trigonal Y2C6Te3 (#164) | r2SCAN+rVV10 | density: 4.59 g/cm³ | energy above competing phases: 50 meV/atom | cohesive energy: 6.39 eV/atom | states at Fermi level: 0.02 per eV per atom